Computed values

DFT-r2SCAN predicts that BeMgGe2As4 [I-4] has an average volume per atom of 22.2 Å³/atom.